SnSi4C5 [#160], neutral Sn vacancy defect (VSn), 40-atom cell, from the pure elements; LDA (remark: doubtful); E_f: 4.49 eV
VCo2Al [Fm-3m], neutral Co vacancy, 32-atom cell, from the pure elements; r2SCAN; E_f: 2.03 eV